| Formula | Symmetry | Method | Calculated E_gap [eV] | experimental value |
|---|---|---|---|---|
| Cs2SiTe3 | C2/m, no. 12 | HSE06 | 1.9 | - |
| AcAuSb2 | P4/nmm, no. 129 | r²SCAN+rVV10 | 0.0 | - |
| Li6BeO4 | P63mc, no. 186 | HSE06 | 6.8 | - |
| TaNbO3Cl4 | P1 | HSE06 | 3.7 | - |
| Tl2GeAs2S6 | P-3, no. 147 | HSE06 | 1.3 | - |
| Ra2AcTaO6 | C2/m, no. 12 | r2SCAN | 4.0 | - |
| Ca2Mn4As3P | C2/m, no. 12 | r²SCAN+rVV10 | 0.2 | - |
| LiTiTe2 | P-3m1 | r²SCAN+rVV10 | 0.0 | - |
| Cu5AuTa2Se8 | P-42m, no. 111 | HSE06 | 2.2 | - |
| CdI2-type magnesium chloride | - | HSE06 | 7.0 | MgCl2 (R-3m): band gap = 9.2 eV |
| TlAsO3 | R-3, no. 148 | HSE06 | 3.0 | - |
| Sc2ZrS4 | Cmmm, no. 65 | r2SCAN | 0.0 | - |
| Cu3NbO4 | Cmmm, no. 65 | r²SCAN+rVV10 | 0.3 | - |
| ordered Cs0.5Rb0.5Br3 | P21, no. 4 | HSE06 | 2.9 | - |
| La2NBrCl2 | C2/m, no. 12 | HSE06 | 4.3 | - |
| K2LiAlP2 | Ibam, no. 72 | DD-RSH-CAM | 3.2 | - |